At the GGA-PBEsol level, hcp Ru (P63/mmc) (-1.2% biaxial strain in the (11-20) plane) shows an out-of-plane strain normal to (112̄0) of 0.788 %.
At the GGA-PBE level, Ni₅Te₈ (P3̄m1, #164) (+1.6% isotropic strain within the (112̄0) plane) shows an out-of-plane strain normal to (112̄0) of -1.169 %.
At the r²SCAN level, MgAuGa (P6̄2m, #189) (-1% isotropic strain within the (112̄0) plane) shows an out-of-plane strain normal to (112̄0) of 0.949 %.
At the GGA-PBEsol level, EuCdZnP2 (P3m1) (+3% biaxial strain in the (11-20) plane) shows an out-of-plane strain normal to (112̄0) of -1.849 %.
At the r²SCAN level, Ta₂W₃CN₄ (P6̄m2, #187) (-1% isotropic strain within the (112̄0) plane) shows an out-of-plane strain normal to (112̄0) of 0.668 %.
According to GGA-PBE, hcp gold (P6₃/mmc, #194) (+0.8% isotropic strain within the (112̄0) plane) has an out-of-plane strain normal to (112̄0) of -1.737 %.
At the LDA level, Ge₃Si (P3̄m1, #164) (-1% isotropic strain within the (112̄0) plane) shows an out-of-plane strain normal to (112̄0) of 0.536 %.
At the GGA-PBE level, ScGaN₂ (P3m1, #156) (-2% isotropic strain within the (112̄0) plane) shows an out-of-plane strain normal to (112̄0) of 1.948 %.
At the GGA-PBE level, InGa5N6 (R3) (+1.6% biaxial strain in the (11-20) plane) shows an out-of-plane strain normal to (112̄0) of -0.977 %.
According to LDA, rhombohedral lanthanum aluminate (+1% isotropic strain within the (112̄0) plane) has an out-of-plane strain normal to (112̄0) of -0.787 %.
According to GGA-PBE, Al₂PBi (R3m, #160) (-0.75% isotropic strain within the (112̄0) plane) has an out-of-plane strain normal to (112̄0) of 0.497 %.
According to GGA-PBEsol, Sn₃Ge₃Si₂ (P3m1, #156) (-0.5% isotropic strain within the (112̄0) plane) has an out-of-plane strain normal to (112̄0) of 0.333 %.
At the GGA-PBE level, Ba₂PtAuAs₂ (P6̄m2, #187) (-1.5% isotropic strain within the (112̄0) plane) shows an out-of-plane strain normal to (112̄0) of 1.116 %.
At the GGA-PBE level, In₂GaAlN₄ (P3m1, #156) (+0.5% isotropic strain within the (112̄0) plane) shows an out-of-plane strain normal to (112̄0) of -0.362 %.
At the GGA-PBEsol level, Ge₃Si₃N₈ (P3, #143) (+1% isotropic strain within the (112̄0) plane) shows an out-of-plane strain normal to (112̄0) of -0.739 %.
According to GGA-PBEsol, InNbC2 (P63mc) (+2.4% biaxial strain in the (11-20) plane) has an out-of-plane strain normal to (112̄0) of -1.986 %.